First-principles data

[rev-vdW-DF2] N2H4(ads) on Ru(0001) with an initial EtCp coverage of 1.9 per nm², 1.59 nm² cell (remark: this method missed its lab check on clean surfaces; the clean surface's cell may differ in width): change in adsorption energy relative to the clean surface (positive = weaker binding) = 0.63 eV
[rev-vdW-DF2] N2H4(ads) on (CH3)3CN-precovered Mo(110) with a (CH3)3CN areal density of 2.9 × 10^14 cm⁻², 1.75 nm² cell (remark: this method missed its lab check on clean surfaces; the clean surface's cell may differ in width): change in adsorption energy relative to the clean surface (positive = weaker binding) = 0.75 eV